DFT results

amorphous InGaZnO4 (cooled at 270 K/ps), Ga atom (bonded to 4 O; 3.00 Å from the defect) at interstitial H (charge -1; as H on metal; nearest metals Zn at 1.6 Å, In at 2.1 Å, Ga at 2.3 Å, Ga at 2.9 Å and Ga at 3.0 Å) / r²SCAN (remark: such values missed their lab check; a learned potential made the glass; usually not the lowest form at this charge) / ⁷¹Ga quadrupolar coupling constant C_Q -21.3 MHz / quadrupole asymmetry parameter η 0.55